| formula | system | functional | remark | result |
|---|---|---|---|---|
| reaction of adsorbed Al(CH3CH(CH2)CH3)3 with adsorbed RuCl2(CO)3 to give adsorbed Al(CH3CH(CH2)CH3)3Cl and RuCl(CO)3 on the Al/Ru-terminated (110) surface of RuAl | - | RPBE//rev-vdW-DF2 | close to its periodic image, so may depend on the cell's size; a much lower path may exist; only an estimate, as no saddle converged | energy barrier measured from the isolated adsorbed reactants 2.90 eV |
| clean GaN(11-20) | reaction Si2H6(g) → SiH3* + SiH3* (dissociative adsorption; SiH3 goes to the N atom and SiH3 to the Ga atom) at two bonded surface atoms (bare Ga and bare N), 1.14 nm² cell | RPBE//r2SCAN+rVV10 | not checked against measurements | reaction energy relative to the separated reactants -0.97 eV |
| amorphous InGaZnO_x (In/Ga/Zn molar ratio 1/3/6) | Zn atom (bonded to 4 O; 3.58 Å from the defect) at interstitial H (charge -1; as H on metal; nearest metals Ga at 1.6 Å, Ga at 2.0 Å, Ga at 2.9 Å, In at 3.0 Å and Zn at 3.3 Å) | r2SCAN | not checked against measurements; a learned potential made the glass; usually not the lowest form at this charge; without the cell's charged background, about 0.2 eV higher per unit of positive charge; with the core hole its sign may differ | ΔE$_B$(Zn 1s, initial state) with respect to the pristine-film Zn average -0.18 eV; initial-state Zn 1s core-level binding energy shift relative to the same atom in the defect-free structure 0.23 eV |
| step cyclo[CH(SiCl$_2$)CHCHCHCH]* → (C5H5)* + SiCl$_2$* on Si/Ti-terminated C54-TiSi$_2$(131) (axes a < b < c) | - | rev-vdW-DF2 | - | length of the breaking Si-C bond in the transition state 2.64 Å; TS imaginary mode frequency with a frozen slab (absolute value) 222 cm⁻¹; net charge on the adsorbate at the saddle point (Bader partitioning) -1.48 e; E$_{ZPE}$(TS) − E$_{ZPE}$(IS) -0.05 eV |
| reaction AlH3(N(CH3)3)* → AlH2(N(CH3)3)* + H* on Al-terminated θ-CuAl2(001) precovered with 2.2 hfac per nm² | 1.83 nm² cell, hfac: hexafluoroacetylacetonate | harmonic transition-state theory on RPBE//rev-vdW-DF2 | the layer has a lower arrangement that the search missed; counts from the reactant's rearranged layer; the top may be too high, as its layer is in a higher form than the reactant's; the search may have missed a lower arrangement of the layer; may be too fast, as any rise to the separated fragments isn't counted | log10 of the reactive sticking coefficient at 300 °C, neglecting site blocking by the layer -5.8 |
| α-cristobalite SiO2(101) with 4.9 single silanols per nm² | reaction O-Y(MeCp)2* + O3 → O-Y(MeCp)(MeCpO3)* (oxidant's insertion; following O-H* + Y(MeCp)3 → O-Y(MeCp)2* + MeCpH; the grafted Y is bonded to one O and one OH of the surface), 1.63 nm² cell | RPBE//r2SCAN+rVV10 | not checked against measurements; one determinant describes ozone poorly | transition-state energy relative to the separated reactants -0.03 eV; reverse reaction barrier 0.34 eV |
| decomposition of Pt(CO)* to Pt* + CO* on Si-terminated PtSi(011), axes b < a < c, pre-dosed with 15.8 Si per nm² | A = 1.58 nm² | RPBE//rev-vdW-DF2 | the search may have missed a lower arrangement of the layer | change in transition-state energy from the clean surface, with both energies relative to the gas -1.00 eV |
| clean Ir(111) single-crystal surface | ordered monolayer of the thiol C11H24OS (R-SH → RS* + ½ H2, R = 11-hydroxyundecyl), coverage 4.49 molecules nm⁻², 2 per surface cell | rev-vdW-DF2 | this kind of calculation missed its lab check; such changes were mostly too negative | change in work function after coating (Δφ) -2.37 eV |